Computed values

MACE-MPA-0 (machine-learned potential) predicts that RbSrBi [P4/nmm] has a volume of 47 Å³ per atom.